Crystal & Space group & Method & r2SCAN-calculated lowest optical vibrational frequency at Γ (minus sign for imaginary modes) [1/cm] & max. phonon frequency at q = 0 (r2SCAN, without NAC) [1/cm] & Lowest r2SCAN phonon frequency at zone-boundary points q = G/2 (negative if imaginary) [1/cm] & r2SCAN most negative phonon frequency (0 if no imaginary modes) [1/cm] & Highest phonon frequency calculated with r2SCAN [1/cm] & Mode-averaged phonon frequency ω_avg from the r2SCAN meta-GGA [1/cm] \\
\hline
Ca3 Ga3 O14 Si2 Ta1 & P321 & r²SCAN, harmonic & 46 & 998 & 36 & 0 & 1041 & 407 \\